{"compound": "WNb2CN2", "space_group": "Amm2", "system": "(010) surface plane, 5.9 Å thick", "method": "DFT (PBE)", "remark": "doubtful: it includes the strain energy of another functional's geometry", "surface energy [J/m2]": 2.9}